DFT results

With r2SCAN, we obtain for CsCdIBr2 in P4/mmm a net spin moment of 0.00 Bohr magnetons per atom.